With DFT (LDA), we obtain for rhombohedral ordered In0.5Al1.5O3 in R3 (remark: doubtful: it includes the strain energy of another functional's geometry) a formation energy of -2.96 eV per atom.

With SevenNet-0 (machine-learned potential), we obtain for Hf2GeSiO8 in C2/m a formation energy of -2.76 eV per atom.

With SCAN, we obtain for hexagonal Mg4AsBr5 in P-62m a formation energy of -1.43 eV per atom.

Calculations on TiSn2SiO8 in P3m1 with DFT (r2SCAN) yield a formation energy of -2.23 eV per atom.

With MS2, we obtain for Si3Ge2Sn in Imm2 (remark: doubtful: it includes the strain energy of another functional's geometry) a formation energy of 0.12 eV per atom.

With DFT (r2SCAN), we obtain for TiTaC2 in P4/mmm a formation energy of -0.95 eV per atom.

With DFT-PBEsol, we obtain for HfFePb in P-62m a formation energy of 0.14 eV per atom.

With RPBE+D3, we obtain for MgZnO2 in C2/m (remark: doubtful: it includes the strain energy of another functional's geometry) a formation energy of -1.96 eV per atom.

With r2SCAN+rVV10, we obtain for hexagonal GaInBN3 in P63/m (remark: doubtful: it includes the strain energy of another functional's geometry) a formation energy of -0.37 eV per atom.

Calculations on trigonal Sn3ZrHfS5Se5 in P3m1 with PBE+D3(BJ) yield a formation energy of -0.89 eV per atom.

Calculations on tetragonal tin disulfide in I-42d with DFT-PBEsol yield a formation energy of -0.32 eV per atom. Measurements on SnS2 (P-3m1) find a formation enthalpy of -0.532 eV/atom (298 K).

Calculations on monoclinic ordered Hf0.5Ti0.5Si0.5Ge0.5 in Pm with DFT-PBEsol yield a formation energy of -0.78 eV per atom.

With PET-OMat-S (machine-learned potential), we obtain for Sn2Si3Ge5 in Imm2 a formation energy of 0.06 eV per atom.

With MACE-MPA-0 (machine-learned potential), we obtain for CsPbBrCl2 in P4/mmm a formation energy of -1.58 eV per atom.

With DFT-PBE, we obtain for tetragonal IrWO4 in P-421m a formation energy of -1.35 eV per atom.

Calculations on monoclinic Al8C3Ge3 in Cm with DFT-PBEsol (remark: doubtful: it includes the strain energy of another functional's geometry) yield a formation energy of 0.15 eV per atom.